Simulation summary

monoclinic MoSSe in #8 was studied in HSE06+D3(BJ), where its frequency of the lowest Γ-point optical mode (negative values denote imaginary frequencies) equals 129.6 cm⁻¹.

Within DFT-LDA, orthorhombic RuNO2F6 in #65 is found to have a frequency of the lowest Γ-point optical mode (negative values denote imaginary frequencies) of -45.82 cm⁻¹.